Calculated properties

compound	space group	method	density of states within about 0.2 eV of the Fermi energy [states/eV per atom]	isotropic shear modulus μ (Hill approximation) [GPa]	Young's modulus E in the Hill approximation [GPa]	single-crystal elastic constant C11 [GPa]	single-crystal elastic constant C12 [GPa]	single-crystal elastic constant C44 [GPa]
cubic NbRh₃B	Pm3̄m, No. 221	DFT-PBEsol	1.287	68.64	189.2	438.6	168.7	42.07